Simulation summary

compound	system	functional	remark	adsorption energy penalty vs. the clean surface (positive = weaker binding) [eV]
NH₂ on Ir(211) with 1.6 preadsorbed MeCp ligands per nm²	1.82 nm² cell	r2SCAN+rVV10//rev-vdW-DF2	the same calculation in rev-vdW-DF2 missed its lab check on clean surfaces; the clean surface's cell may differ in width	0.19